First-principles data

Sc2SbAs (P4/nmm); r2SCAN; calculated density: 5.17 g cm⁻³; signed distance to the hull of all other phases (positive above): 37 meV per atom; cohesive energy per atom: 4.69 eV atom⁻¹; density of states at the Fermi level: 0.14 per eV per atom
In2O3 (indium oxide) (Pnma); DD-RSH-CAM; calculated DD-RSH-CAM band gap: 2.23 eV [lab value: In2O3 (cubic bixbyite, Ia-3): optical gap = 3.75 eV]